Calculated properties

With r2SCAN meta-GGA, we obtain for antimony substituting for silicon (Sb_Si) in tetragonal Ir2AuSi2 (I4/mmm, tetragonal) (1 in 18) a lattice parameter along the a axis of 3.696 Å, a unit-cell parameter c of 11.38 Å, a mean dopant-site bond length (CN = 8) of 2.605 Å and a volume change per atom of 1.519 %.
Calculations on platinum substituting for silver (Pt_Ag) (next to 11 Ag and 1 As) in tetragonal Ag8As (I4/mmm, tetragonal) (1 in 24) with DFT (PBEsol) yield an electronic DOS in a window of about ±0.4 eV centered on the Fermi energy of 0.304 states/eV per atom.
Calculations on a neutral missing calcium atom (v_Ca) (site 1 of 2) in tetragonal Ca3MgIn12 (P4/mmm, tetragonal) (32-atom cell, from the pure elements) with HSE06 hybrid DFT (remark: doubtful: it includes the strain energy of another functional's geometry) yield a formation enthalpy of 1.77 eV.
Calculations on rhombohedral MgHg3ZnTe5(11-20) surface (R3m, rhombohedral) (9.1 Å film) with WC yield a theoretical minimum vertical band gap of 1.304 eV.